According to r²SCAN+rVV10, the (110) surface of thortveitite-type Mg2As2O7 (space group C2/m) (5.1 Å film) (remark: doubtful: it includes the strain energy of another functional's geometry) has a surface energy of 0.86 J m⁻². According to DFT-PBE, a (11-20)-oriented surface of wurtzite indium(III) antimonide (space group P63mc) (film thickness 11.7 Å) has a surface energy of 0.31 J m⁻². According to DFT-PBE, the (10-10) surface of RuNi (space group R-3m) (3.8 Å film) has a surface energy of 2.55 J m⁻². At the SevenNet-l3i5 (machine-learned potential) level, a (110)-oriented surface of cubic ordered Ba0.75Sr0.25 (space group Fm-3m) (film thickness 3.4 Å) shows a surface energy of 0.20 J m⁻². At the r²SCAN+SOC level, the (11-20) surface of CdHgSSe (space group P3m1) (8.6 Å film) (remark: doubtful: it includes the strain energy of another functional's geometry) shows a surface energy of 0.26 J m⁻². According to PET-OMAD-S (machine-learned potential), the (100) surface of KAg3Se2 (space group C2/m) (22.6 Å film) has a surface energy of 0.50 J m⁻². According to optB88-vdW, the (11-20) surface of GaBP2 (space group P3m1) (3.5 Å film) (remark: doubtful: it includes the strain energy of another functional's geometry) has a surface energy of 0.66 J m⁻². According to PW91, a (010)-oriented surface of orthorhombic FeCoNi (space group Imm2) (film thickness 8.7 Å) (remark: doubtful: it includes the strain energy of another functional's geometry) has a surface energy of 2.55 J m⁻². At the WC level, a (100)-oriented surface of orthorhombic HfNiSi2 (space group Pmn21) (film thickness 3.8 Å) (remark: doubtful: it includes the strain energy of another functional's geometry) shows a surface energy of 1.79 J m⁻². According to DFT-PBE, a (100)-oriented surface of α-cristobalite germanium oxide (film thickness 10.0 Å) has a surface energy of 0.48 J m⁻². At the r²SCAN+SOC level, a (100)-oriented surface of tetragonal Sr3Hg2 (space group P4/mbm) (film thickness 4.6 Å) (remark: doubtful: it includes the strain energy of another functional's geometry) shows a surface energy of 0.56 J m⁻². At the rigid-ion Morse (force field) level, a (10-10)-oriented surface of zinc(II) oxide (ZnO) (film thickness 5.6 Å) shows a surface energy of 1.21 J m⁻². According to r²SCAN+SOC, a (001)-oriented surface of tetragonal dicopper antimonide (Cu2Sb) (space group P4/nmm) (film thickness 18.4 Å) (remark: doubtful: it includes the strain energy of another functional's geometry) has a surface energy of 0.55 J m⁻². At the DFT-PBEsol level, a (010)-oriented surface of orthorhombic Nb6AsP5 (space group Imm2) (film thickness 15.0 Å) shows a surface energy of 2.93 J m⁻². At the DFT-PBE level, the (001) surface of PdP2 (space group C2/c) (12.4 Å film) (remark: doubtful: it includes the strain energy of another functional's geometry) shows a surface energy of 1.44 J m⁻². According to DFT-PBE, a (001)-oriented surface of orthorhombic HfZr2N3 (space group Immm) (film thickness 14.6 Å) has a surface energy of 2.50 J m⁻².